## PdIn2 in I4/mcm
MACE-MPA-0 (machine-learned potential) results
elastic modulus C44: 22.46 GPa
highest zone-center phonon frequency of the computed cell: 178.8 cm⁻¹
Hill-averaged Poisson ratio: 0.334
longitudinal sound velocity vl (polycrystalline): 3.386 km s⁻¹
polycrystalline transverse sound velocity: 1.690 km s⁻¹
Debye temperature from elastic constants: 204.2 K

## trigonal Mn₃Co₅Pd₂ in P3m1
PET-OMat-S (machine-learned potential) results
elastic modulus C44: 75.84 GPa
Hill-averaged Poisson ratio: 0.272
longitudinal sound velocity vl (polycrystalline): 5.469 km s⁻¹
polycrystalline transverse sound velocity: 3.061 km s⁻¹
Debye temperature from elastic constants: 446.6 K

## tetragonal Ca₃GeO₅ in I4/mcm
rigid-ion Morse (force field) results
elastic modulus C44: 54.32 GPa
Hill-averaged Poisson ratio: 0.264
longitudinal sound velocity vl (polycrystalline): 6.166 km s⁻¹
polycrystalline transverse sound velocity: 3.490 km s⁻¹
Debye temperature from elastic constants: 491.8 K

## tetragonal CdBe₂HgSe₄ in I4̄2m
PET-OMat-S (machine-learned potential) results
elastic modulus C44: 33.85 GPa
Hill-averaged Poisson ratio: 0.298
longitudinal sound velocity vl (polycrystalline): 3.939 km s⁻¹
polycrystalline transverse sound velocity: 2.113 km s⁻¹
Debye temperature from elastic constants: 246.6 K

## tetragonal Ti₁₀FeCo in I4/mmm
SevenNet-0 (machine-learned potential) results
elastic modulus C44: 30.80 GPa
Hill-averaged Poisson ratio: 0.419
longitudinal sound velocity vl (polycrystalline): 5.533 km s⁻¹
polycrystalline transverse sound velocity: 2.069 km s⁻¹
Debye temperature from elastic constants: 278.2 K

## rhombohedral Ca₂ScBiO₆ in R3̄
MACE-MPA-0 (machine-learned potential) results
elastic modulus C44: 69.34 GPa
Hill-averaged Poisson ratio: 0.283
longitudinal sound velocity vl (polycrystalline): 6.423 km s⁻¹
polycrystalline transverse sound velocity: 3.534 km s⁻¹
Debye temperature from elastic constants: 489.7 K

## tetragonal In₃N₂As in I4̄m2
PET-OMAD-S (machine-learned potential) results
elastic modulus C44: 40.34 GPa
Hill-averaged Poisson ratio: 0.361
calculated Vickers hardness (empirical relation): 4.422 GPa
longitudinal sound velocity vl (polycrystalline): 4.556 km s⁻¹
polycrystalline transverse sound velocity: 2.127 km s⁻¹
Debye temperature from elastic constants: 266.6 K

## Ti4CoAu in P4/mmm
SevenNet-0 (machine-learned potential) results
elastic modulus C44: 39.88 GPa
Hill-averaged Poisson ratio: 0.410
longitudinal sound velocity vl (polycrystalline): 4.934 km s⁻¹
polycrystalline transverse sound velocity: 1.929 km s⁻¹
Debye temperature from elastic constants: 260.2 K

## NbRuCo in P63/mmc
SevenNet-l3i5 (machine-learned potential) results
elastic modulus C44: 2.22 GPa
Hill-averaged Poisson ratio: 0.468
longitudinal sound velocity vl (polycrystalline): 4.955 km s⁻¹
polycrystalline transverse sound velocity: 1.213 km s⁻¹
Debye temperature from elastic constants: 171.0 K

## trigonal HfV₂SiC₄ in P3m1
PET-OMAD-S (machine-learned potential) results
elastic modulus C44: 76.88 GPa
Hill-averaged Poisson ratio: 0.322
longitudinal sound velocity vl (polycrystalline): 6.659 km s⁻¹
polycrystalline transverse sound velocity: 3.412 km s⁻¹
Debye temperature from elastic constants: 499.0 K

## rhombohedral Rh₂CuAl₄ in R3̄m
MACE-MPA-0 (machine-learned potential) results
elastic modulus C44: 32.50 GPa
Hill-averaged Poisson ratio: 0.346
longitudinal sound velocity vl (polycrystalline): 5.893 km s⁻¹
polycrystalline transverse sound velocity: 2.857 km s⁻¹
Debye temperature from elastic constants: 390.2 K

## Ta4Ru2NiAl9 in P4mm
PET-OMat-S (machine-learned potential) results
elastic modulus C44: 78.51 GPa
Hill-averaged Poisson ratio: 0.335
longitudinal sound velocity vl (polycrystalline): 5.204 km s⁻¹
polycrystalline transverse sound velocity: 2.594 km s⁻¹
Debye temperature from elastic constants: 348.1 K

## hexagonal SbSeCl in P6₃mc
MACE-MPA-0+D3(BJ) (machine-learned potential) results
elastic modulus C44: 5.92 GPa
Hill-averaged Poisson ratio: 0.304

## tetragonal CoPd₄Ni₂Au in P4mm
MACE-MPA-0 (machine-learned potential) results
elastic modulus C44: 83.54 GPa
Hill-averaged Poisson ratio: 0.336
longitudinal sound velocity vl (polycrystalline): 4.614 km s⁻¹
polycrystalline transverse sound velocity: 2.294 km s⁻¹
Debye temperature from elastic constants: 316.4 K

## trigonal Mg₂Sn₄Se₅Te in P3m1
PET-OMAD-S (machine-learned potential) results
elastic modulus C44: 38.62 GPa
Hill-averaged Poisson ratio: 0.282
longitudinal sound velocity vl (polycrystalline): 3.875 km s⁻¹
polycrystalline transverse sound velocity: 2.136 km s⁻¹
Debye temperature from elastic constants: 241.5 K

## hexagonal TaCoPd₆ in P6̄m2
PET-OMat-S (machine-learned potential) results
elastic modulus C44: 45.99 GPa
Hill-averaged Poisson ratio: 0.346
longitudinal sound velocity vl (polycrystalline): 4.705 km s⁻¹
polycrystalline transverse sound velocity: 2.283 km s⁻¹
Debye temperature from elastic constants: 309.6 K